Computed values

1. amorphous SiO2 with 4.1 OH per nm², reaction O-H* + Hf(NMe2)4 → O-Hf(NMe2)3* + HNMe2 (Hf(NMe2)4 = tetrakis(dimethylamido)hafnium) at a full inhibitor layer of butanoic acid (bound by nPrCOOH + OH* → C4H7O2* + H2O; 3.4 per nm²), 1.45 nm² cell, gas at 10 Pa: transition-state theory on optB88-vdW//r2SCAN+rVV10 (remark: not checked against measurements; an unconfirmed saddle; one patch of a glass that a learned potential made; the slab has a lower form; with estimated vibrations) lg(r_net / s⁻¹) per site, competing pathways excluded, T = 150 °C -7.6, lg(r_net / s⁻¹) per site, competing pathways excluded, T = 250 °C -7.2, lg(r_net / s⁻¹) per site, competing pathways excluded, T = 350 °C -6.9